Computed values

Pd2PtZn9 (P-1, triclinic) was studied in r2SCAN, where its theoretical E_g^SOC equals 0.00 eV.